Relaxed structures from a DFT study of CH3O adsorbed on Al/Cu-terminated η2-CuAl(001) (axes b < c < a)

They can include metastable forms and reference structures, such as a clean host or a free molecule. Learned potentials proposed many of the starting structures, and made any amorphous part.

A slab (Al60CCu55H3O), relaxed in rev-vdW-DF2 with the first 80 atoms held:
120
Lattice="11.861 0 0 -5.7262 10.3872 0 0 0 27.5" pbc="T T F"
Al 3.222 1.439 6
Cu 5.719 1.651 6.026
Al -0.295 3.516 6
Cu 2.202 3.728 6.026
Al 8.048 5.594 6
Cu -1.315 5.806 6.026
Al 4.531 7.671 6
Cu 7.028 7.883 6.026
Al 1.013 9.749 6
Cu 3.511 9.961 6.026
Al 8.217 1.863 6.053
Al 4.699 3.94 6.053
Al 1.182 6.018 6.053
Al -2.335 8.095 6.053
Al 6.008 10.173 6.053
Cu 1.074 1.818 7.314
Cu 9.417 3.895 7.314
Cu 5.9 5.973 7.314
Cu 2.382 8.05 7.314
Cu -1.135 10.128 7.314
Cu 10.333 1.429 7.399
Cu 6.815 3.507 7.399
Cu 3.298 5.584 7.399
Cu -0.219 7.662 7.399
Cu -3.737 9.739 7.399
Al 5.745 1.694 8.638
Al 2.228 3.772 8.638
Al -1.29 5.849 8.638
Al 7.054 7.926 8.638
Al 3.536 10.004 8.638
Al 2.954 0.985 8.86
Al -0.563 3.063 8.86
Al 7.78 5.14 8.86
Al 4.263 7.217 8.86
Al 0.745 9.295 8.86
Al 0.163 0.276 9.083
Al 8.507 2.353 9.083
Al 4.989 4.431 9.083
Al 1.472 6.508 9.083
Al -2.046 8.586 9.083
Cu 7.436 0.541 10.321
Cu 3.919 2.618 10.321
Cu 0.401 4.696 10.321
Cu -3.116 6.773 10.321
Cu 5.227 8.851 10.321
Cu 4.834 0.152 10.406
Cu 1.317 2.229 10.406
Cu -2.201 4.307 10.406
Cu 6.143 6.384 10.406
Cu 2.625 8.462 10.406
Al 9.552 0.107 11.668
Cu 0.189 0.319 11.694
Al 2.686 0.531 11.72
Al 6.035 2.185 11.668
Cu 8.532 2.397 11.694
Al -0.832 2.608 11.72
Al 2.517 4.262 11.668
Cu 5.015 4.474 11.694
Al 7.512 4.686 11.72
Al -1 6.34 11.668
Cu 1.497 6.551 11.694
Al 3.995 6.763 11.72
Al -4.518 8.417 11.668
Cu -2.02 8.629 11.694
Al 0.477 8.841 11.72
Cu 7.404 0.486 12.982
Cu 3.886 2.564 12.982
Cu 0.369 4.641 12.982
Cu -3.148 6.718 12.982
Cu 5.195 8.796 12.982
Cu 4.802 0.097 13.067
Cu 1.284 2.175 13.067
Cu -2.233 4.252 13.067
Cu 6.111 6.33 13.067
Cu 2.593 8.407 13.067
Al 0.214 0.362 14.305
Al 8.557 2.44 14.305
Al 5.04 4.517 14.305
Al 1.523 6.595 14.305
Al -1.995 8.672 14.305
Al 5.791 1.766 14.541
Al 2.308 3.831 14.512
Al 7.097 7.994 14.534
Al 3.58 10.067 14.535
Al -1.316 5.886 14.569
Al -0.53 3.066 14.719
Al 0.789 9.367 14.725
Al 2.986 1.026 14.757
Al 7.791 5.215 14.786
Al 4.282 7.26 14.784
Cu 0.624 5.053 15.944
Cu -0.288 7.557 15.917
Cu 10.244 1.292 16.075
Cu 6.761 3.378 16.1
Cu 3.15 5.458 16.137
Cu -3.834 9.595 16.08
Cu 7.704 0.979 16.184
Cu 4.19 3.064 16.191
Cu 5.449 9.264 16.205
Cu -2.804 7.214 16.261
Al 0.572 1 17.114
Al 8.982 3.123 17.126
Al 5.424 5.156 17.112
Al -1.617 9.293 17.101
Cu -0.469 3.249 17.229
Cu 0.821 9.424 17.218
Cu 3.041 1.144 17.254
Al 5.522 1.295 17.303
Al 1.983 3.4 17.27
Cu 7.97 5.324 17.314
Cu 4.252 7.329 17.319
Al 6.804 7.527 17.3
Al 3.235 9.531 17.28
Al -1.204 5.667 17.546
Al 1.585 7.01 17.458
O 0.221 6.375 18.696
H 0.884 4.774 19.884
C 0.514 5.81 19.988
H 1.28 6.422 20.486
H -0.398 5.804 20.602

A slab (Al60CCu55H3O), relaxed in rev-vdW-DF2 with the first 80 atoms held:
120
Lattice="11.861 0 0 -5.7262 10.3872 0 0 0 27.5" pbc="T T F"
Al 3.222 1.439 6
Cu 5.719 1.651 6.026
Al -0.295 3.516 6
Cu 2.202 3.728 6.026
Al 8.048 5.594 6
Cu -1.315 5.806 6.026
Al 4.531 7.671 6
Cu 7.028 7.883 6.026
Al 1.013 9.749 6
Cu 3.511 9.961 6.026
Al 8.217 1.863 6.053
Al 4.699 3.94 6.053
Al 1.182 6.018 6.053
Al -2.335 8.095 6.053
Al 6.008 10.173 6.053
Cu 1.074 1.818 7.314
Cu 9.417 3.895 7.314
Cu 5.9 5.973 7.314
Cu 2.382 8.05 7.314
Cu -1.135 10.128 7.314
Cu 10.333 1.429 7.399
Cu 6.815 3.507 7.399
Cu 3.298 5.584 7.399
Cu -0.219 7.662 7.399
Cu -3.737 9.739 7.399
Al 5.745 1.694 8.638
Al 2.228 3.772 8.638
Al -1.29 5.849 8.638
Al 7.054 7.926 8.638
Al 3.536 10.004 8.638
Al 2.954 0.985 8.86
Al -0.563 3.063 8.86
Al 7.78 5.14 8.86
Al 4.263 7.217 8.86
Al 0.745 9.295 8.86
Al 0.163 0.276 9.083
Al 8.507 2.353 9.083
Al 4.989 4.431 9.083
Al 1.472 6.508 9.083
Al -2.046 8.586 9.083
Cu 7.436 0.541 10.321
Cu 3.919 2.618 10.321
Cu 0.401 4.696 10.321
Cu -3.116 6.773 10.321
Cu 5.227 8.851 10.321
Cu 4.834 0.152 10.406
Cu 1.317 2.229 10.406
Cu -2.201 4.307 10.406
Cu 6.143 6.384 10.406
Cu 2.625 8.462 10.406
Al 9.552 0.107 11.668
Cu 0.189 0.319 11.694
Al 2.686 0.531 11.72
Al 6.035 2.185 11.668
Cu 8.532 2.397 11.694
Al -0.832 2.608 11.72
Al 2.517 4.262 11.668
Cu 5.015 4.474 11.694
Al 7.512 4.686 11.72
Al -1 6.34 11.668
Cu 1.497 6.551 11.694
Al 3.995 6.763 11.72
Al -4.518 8.417 11.668
Cu -2.02 8.629 11.694
Al 0.477 8.841 11.72
Cu 7.404 0.486 12.982
Cu 3.886 2.564 12.982
Cu 0.369 4.641 12.982
Cu -3.148 6.718 12.982
Cu 5.195 8.796 12.982
Cu 4.802 0.097 13.067
Cu 1.284 2.175 13.067
Cu -2.233 4.252 13.067
Cu 6.111 6.33 13.067
Cu 2.593 8.407 13.067
Al 0.214 0.362 14.305
Al 8.557 2.44 14.305
Al 5.04 4.517 14.305
Al 1.523 6.595 14.305
Al -1.995 8.672 14.305
Al 5.787 1.763 14.532
Al 2.267 3.842 14.533
Al -1.253 5.919 14.535
Al 3.58 10.073 14.529
Al 7.068 7.951 14.595
Al 2.99 1.043 14.748
Al 7.829 5.167 14.736
Al 4.259 7.272 14.733
Al -0.529 3.111 14.757
Al 0.773 9.348 14.755
Cu -3.808 9.615 16.028
Cu 10.255 1.294 16.072
Cu 6.729 3.375 16.072
Cu 3.222 5.447 16.073
Cu -0.302 7.531 16.072
Cu 7.701 0.981 16.179
Cu 4.185 3.073 16.191
Cu 0.655 5.141 16.184
Cu -2.884 7.228 16.168
Cu 5.506 9.275 16.163
Al 0.583 0.971 17.141
Al 8.93 3.086 17.109
Al 5.446 5.208 17.118
Al 1.904 7.233 17.113
Al -1.635 9.295 17.147
Cu 7.874 5.319 17.221
Cu 4.369 7.388 17.223
Cu 3.045 1.147 17.25
Al 5.516 1.305 17.302
Cu -0.474 3.223 17.264
Al 1.995 3.385 17.303
Al -1.53 5.492 17.315
Cu 0.844 9.454 17.261
Al 3.334 9.623 17.309
Al 6.871 7.664 17.616
O 7.22 8.289 19.206
H -2.654 8.923 19.347
C -3.427 8.311 19.89
H -2.993 7.302 20.03
H -3.555 8.786 20.877

A slab (Al60CCu55H3O), relaxed in rev-vdW-DF2 with the first 80 atoms held:
120
Lattice="11.861 0 0 -5.7262 10.3872 0 0 0 27.5" pbc="T T F"
Al 3.222 1.439 6
Cu 5.719 1.651 6.026
Al -0.295 3.516 6
Cu 2.202 3.728 6.026
Al 8.048 5.594 6
Cu -1.315 5.806 6.026
Al 4.531 7.671 6
Cu 7.028 7.883 6.026
Al 1.013 9.749 6
Cu 3.511 9.961 6.026
Al 8.217 1.863 6.053
Al 4.699 3.94 6.053
Al 1.182 6.018 6.053
Al -2.335 8.095 6.053
Al 6.008 10.173 6.053
Cu 1.074 1.818 7.314
Cu 9.417 3.895 7.314
Cu 5.9 5.973 7.314
Cu 2.382 8.05 7.314
Cu -1.135 10.128 7.314
Cu 10.333 1.429 7.399
Cu 6.815 3.507 7.399
Cu 3.298 5.584 7.399
Cu -0.219 7.662 7.399
Cu -3.737 9.739 7.399
Al 5.745 1.694 8.638
Al 2.228 3.772 8.638
Al -1.29 5.849 8.638
Al 7.054 7.926 8.638
Al 3.536 10.004 8.638
Al 2.954 0.985 8.86
Al -0.563 3.063 8.86
Al 7.78 5.14 8.86
Al 4.263 7.217 8.86
Al 0.745 9.295 8.86
Al 0.163 0.276 9.083
Al 8.507 2.353 9.083
Al 4.989 4.431 9.083
Al 1.472 6.508 9.083
Al -2.046 8.586 9.083
Cu 7.436 0.541 10.321
Cu 3.919 2.618 10.321
Cu 0.401 4.696 10.321
Cu -3.116 6.773 10.321
Cu 5.227 8.851 10.321
Cu 4.834 0.152 10.406
Cu 1.317 2.229 10.406
Cu -2.201 4.307 10.406
Cu 6.143 6.384 10.406
Cu 2.625 8.462 10.406
Al 9.552 0.107 11.668
Cu 0.189 0.319 11.694
Al 2.686 0.531 11.72
Al 6.035 2.185 11.668
Cu 8.532 2.397 11.694
Al -0.832 2.608 11.72
Al 2.517 4.262 11.668
Cu 5.015 4.474 11.694
Al 7.512 4.686 11.72
Al -1 6.34 11.668
Cu 1.497 6.551 11.694
Al 3.995 6.763 11.72
Al -4.518 8.417 11.668
Cu -2.02 8.629 11.694
Al 0.477 8.841 11.72
Cu 7.404 0.486 12.982
Cu 3.886 2.564 12.982
Cu 0.369 4.641 12.982
Cu -3.148 6.718 12.982
Cu 5.195 8.796 12.982
Cu 4.802 0.097 13.067
Cu 1.284 2.175 13.067
Cu -2.233 4.252 13.067
Cu 6.111 6.33 13.067
Cu 2.593 8.407 13.067
Al 0.214 0.362 14.305
Al 8.557 2.44 14.305
Al 5.04 4.517 14.305
Al 1.523 6.595 14.305
Al -1.995 8.672 14.305
Al 2.271 3.837 14.535
Al -1.248 5.918 14.533
Al 7.093 7.996 14.532
Al 3.576 10.075 14.529
Al 5.76 1.719 14.595
Al 2.954 1.041 14.736
Al 7.814 5.199 14.748
Al 0.795 9.318 14.733
Al -0.537 3.116 14.757
Al 4.296 7.268 14.755
Cu 6.742 3.384 16.029
Cu 10.252 1.296 16.072
Cu 3.223 5.449 16.072
Cu -0.302 7.529 16.073
Cu -3.81 9.6 16.072
Cu 7.673 0.99 16.163
Cu 4.206 3.042 16.169
Cu 0.669 5.133 16.184
Cu -2.847 7.226 16.191
Cu 5.485 9.295 16.179
Al 0.601 1.001 17.109
Al 8.912 3.057 17.142
Al 5.412 5.135 17.143
Al 1.898 7.237 17.113
Al -1.585 9.361 17.118
Cu 3.066 1.153 17.221
Cu 0.843 9.47 17.223
Cu -0.466 3.219 17.264
Al 2.032 3.389 17.316
Cu 7.878 5.298 17.251
Al -1.516 5.459 17.303
Cu 4.355 7.381 17.261
Al 6.824 7.539 17.302
Al 3.3 9.644 17.309
Al 5.604 1.407 17.616
O 5.983 2.009 19.208
H 5.589 4.057 19.355
C 5.417 3.083 19.893
H 4.322 2.982 20.024
H 5.888 3.192 20.884

A slab (Al60CCu55H3O), relaxed in rev-vdW-DF2 with the first 80 atoms held:
120
Lattice="11.861 0 0 -5.7262 10.3872 0 0 0 27.5" pbc="T T F"
Al 3.222 1.439 6
Cu 5.719 1.651 6.026
Al -0.295 3.516 6
Cu 2.202 3.728 6.026
Al 8.048 5.594 6
Cu -1.315 5.806 6.026
Al 4.531 7.671 6
Cu 7.028 7.883 6.026
Al 1.013 9.749 6
Cu 3.511 9.961 6.026
Al 8.217 1.863 6.053
Al 4.699 3.94 6.053
Al 1.182 6.018 6.053
Al -2.335 8.095 6.053
Al 6.008 10.173 6.053
Cu 1.074 1.818 7.314
Cu 9.417 3.895 7.314
Cu 5.9 5.973 7.314
Cu 2.382 8.05 7.314
Cu -1.135 10.128 7.314
Cu 10.333 1.429 7.399
Cu 6.815 3.507 7.399
Cu 3.298 5.584 7.399
Cu -0.219 7.662 7.399
Cu -3.737 9.739 7.399
Al 5.745 1.694 8.638
Al 2.228 3.772 8.638
Al -1.29 5.849 8.638
Al 7.054 7.926 8.638
Al 3.536 10.004 8.638
Al 2.954 0.985 8.86
Al -0.563 3.063 8.86
Al 7.78 5.14 8.86
Al 4.263 7.217 8.86
Al 0.745 9.295 8.86
Al 0.163 0.276 9.083
Al 8.507 2.353 9.083
Al 4.989 4.431 9.083
Al 1.472 6.508 9.083
Al -2.046 8.586 9.083
Cu 7.436 0.541 10.321
Cu 3.919 2.618 10.321
Cu 0.401 4.696 10.321
Cu -3.116 6.773 10.321
Cu 5.227 8.851 10.321
Cu 4.834 0.152 10.406
Cu 1.317 2.229 10.406
Cu -2.201 4.307 10.406
Cu 6.143 6.384 10.406
Cu 2.625 8.462 10.406
Al 9.552 0.107 11.668
Cu 0.189 0.319 11.694
Al 2.686 0.531 11.72
Al 6.035 2.185 11.668
Cu 8.532 2.397 11.694
Al -0.832 2.608 11.72
Al 2.517 4.262 11.668
Cu 5.015 4.474 11.694
Al 7.512 4.686 11.72
Al -1 6.34 11.668
Cu 1.497 6.551 11.694
Al 3.995 6.763 11.72
Al -4.518 8.417 11.668
Cu -2.02 8.629 11.694
Al 0.477 8.841 11.72
Cu 7.404 0.486 12.982
Cu 3.886 2.564 12.982
Cu 0.369 4.641 12.982
Cu -3.148 6.718 12.982
Cu 5.195 8.796 12.982
Cu 4.802 0.097 13.067
Cu 1.284 2.175 13.067
Cu -2.233 4.252 13.067
Cu 6.111 6.33 13.067
Cu 2.593 8.407 13.067
Al 0.214 0.362 14.305
Al 8.557 2.44 14.305
Al 5.04 4.517 14.305
Al 1.523 6.595 14.305
Al -1.995 8.672 14.305
Al 5.785 1.763 14.532
Al -1.25 5.917 14.533
Al 7.096 7.996 14.533
Al 3.577 10.073 14.533
Al 2.243 3.797 14.59
Al 3.003 1.012 14.737
Al -0.564 3.119 14.737
Al 4.298 7.277 14.748
Al 7.806 5.194 14.757
Al 0.78 9.344 14.757
Cu 3.226 5.46 16.025
Cu 10.26 1.292 16.073
Cu 6.734 3.374 16.073
Cu -0.296 7.526 16.073
Cu -3.821 9.609 16.073
Cu 7.693 0.985 16.183
Cu 4.157 3.071 16.162
Cu 0.681 5.122 16.157
Cu -2.85 7.212 16.184
Cu 5.497 9.306 16.193
Al 0.628 1.062 17.118
Al 8.945 3.078 17.11
Al 5.394 5.134 17.145
Al 1.894 7.202 17.143
Al -1.621 9.319 17.111
Cu 3.051 1.168 17.224
Cu -0.449 3.235 17.224
Al 5.509 1.336 17.314
Cu 7.877 5.297 17.264
Al -1.488 5.468 17.316
Cu 4.357 7.376 17.251
Al 6.826 7.537 17.302
Cu 0.837 9.454 17.264
Al 3.306 9.616 17.302
Al 2.094 3.542 17.607
O 2.457 4.175 19.186
C 1.968 3.726 20.433
H 0.862 3.755 20.476
H 2.288 2.689 20.651
H 2.357 4.378 21.231
